SCAN+rVV10 predicts that Fe2Te (space group C2/m) has an electronic DOS in a window of about ±0.4 eV centered on the Fermi energy of 0.655 states/eV per atom, a spin polarization near the Fermi level of -26.41 % and a largest atomic spin magnetic moment of 2.711 Bohr magnetons.